Calculated properties

HSE06+D3(BJ) gives Hf2TiS2Se4 (space group P-3m1) a calculated smallest direct gap of 0.376 eV.
OFR2 gives Mg3Rh2Au (space group Cmmm) (fixed Mg3Rh2Ni cell) a density of states within about 0.2 eV of the Fermi level of 0.221 states/eV per atom.
LDA predicts that CsK2I3 (space group P-3m1) has a hole mass (harmonic mean over directions) of 1.071 m_e, a shear modulus (Hill average) of 6.88 GPa, a Young's modulus (Hill average) of 17.91 GPa, an elastic constant C11 of 23.56 GPa and an elastic constant C12 of 8.13 GPa.
r2SCAN predicts that MoN (space group R3m) has a resistivity from phonons at 300 K (in the basal plane) of 16.39 μΩ cm, a resistivity from phonons at 300 K (along c) of 132.4 μΩ cm, an electron-phonon coupling constant λ of 0.888 and an electrons' mean free path at 300 K of 3.482 nm.
HSE06 predicts that SrMgPt2Ga4 (space group Amm2) has a calculated band gap of 0.00 eV.
SevenNet-l3i5 (machine-learned potential) predicts that Be3SO2 (space group Cmc21) has a transverse speed of sound in a polycrystal of 5.599 km/s and an elastic Debye temperature of 888.6 K.
HSE06 gives SnPAsO6 (space group P312) a mean electron mass of 0.41 m_e.
HISS+SOC gives Sc2GaN3 (space group Cmcm) a volume of 10.6 Å³/atom.
r²SCAN+SOC gives Au4Al3 (space group I4/mmm) a volume of 16.3 Å³/atom.
BEEF-vdW gives Y2ZrScP2 (space group Immm) a calculated band gap of 0.00 eV.
HISS+SOC predicts that Si3Ge3N8 (space group R-3m) (fixed Zr3Si3N8 cell) (remark: without LO-TO splitting) has a top optical phonon of 767 cm-1.
HSE06 predicts that Ba2SeTe (space group R-3m) has a calculated smallest direct gap of 2.788 eV.
PBEsol predicts that CsKLi2Se2 (space group P4mm) has an elastic Debye temperature of 200.6 K.
r2SCAN gives ScIn3Se6 (space group R3) a volume of 25.5 Å³/atom.
PET-OMat-S (machine-learned potential) predicts that MgGeN2 (space group I-42d) (at a pressure of 3 GPa) (remark: without LO-TO splitting) has a top optical phonon of 726 cm-1.
PET-OMat-S+D3(BJ) (machine-learned potential) predicts that Bi3AsS3Te3 (space group Pm) has a lowest optical phonon at the zone centre (negative if imaginary) of -98.88 cm⁻¹.
r2SCAN predicts that Yb2AgPtSb2 (space group P-4m2) has a volume of 24.6 Å³/atom.
r2SCAN gives Co2Ni3Ag (space group P4/mmm) (+1.5% (001) biaxial strain) a lowest optical phonon at the zone centre (negative if imaginary) of 87.90 cm⁻¹.
r²SCAN+SOC gives TaNbMo8 (space group Cmmm) (-1% (001) biaxial strain) a density of states within about 0.2 eV of the Fermi level of 0.437 states/eV per atom, an energy relative to the unstrained cell of 4.118 meV/atom and a mean in-plane stress, positive in tension of -4.173 GPa.
PBEsol gives CaInSnH (space group P3m1) a bulk modulus of 41 GPa.
PBEsol predicts that Ga2Al2PAs3 (space group Fmm2) (-1.5% (001) biaxial strain) has an energy relative to the unstrained cell of 3.737 meV/atom and a mean in-plane stress, positive in tension of -1.838 GPa.
r²SCAN+rVV10 gives WCo3Al2 (space group P4/mmm) (+1.5% (001) biaxial strain) a volume of 11.9 Å³/atom.
r2SCAN gives SnSi2Ge3 (space group I-4m2) (+2% uniaxial strain along [001]) an energy relative to the unstrained cell of 2.858 meV/atom and a uniaxial stress, positive in tension of 2.057 GPa.
PBEsol predicts that Cs2Li2PtO4 (space group C2/m) has a lowest optical phonon at the zone centre (negative if imaginary) of 50.79 cm⁻¹.
SevenNet-0 (machine-learned potential) gives LaPtAs (space group I41md) (+3% biaxial strain in the (110) plane) a volume of 23.5 Å³/atom.
HSE06 predicts that Ga4P3As (space group R3m) has a calculated band gap of 2.03 eV. As measured, GaP0.75As0.25 (alloy, F-43m) has a band gap of 2.12 eV (300 K, indirect, single-crystal epitaxial film, optical measurement).
r²SCAN+rVV10 gives NbRhCu4 (space group F-43m) a calculated band gap of 0.00 eV.
rev-vdW-DF2 predicts that YTeI (space group Pmmn) (remark: without LO-TO splitting) has a top optical phonon of 185 cm-1.
r²SCAN+SOC predicts that Y4Bi3Sb (space group Cmmm) has a volume of 31.0 Å³/atom.
LDA predicts that MgCd2S3 (space group I-4m2) (+0.5% strain applied along the [001] axis) has a calculated smallest direct gap of 1.594 eV.
PET-OMat-S (machine-learned potential) gives ZrV2N3 (space group P4/mmm) a lowest optical phonon at the zone centre (negative if imaginary) of -124.9 cm⁻¹.
r2SCAN gives SrLiAuGeS2Se2 (space group P1) a bulk modulus of 34 GPa.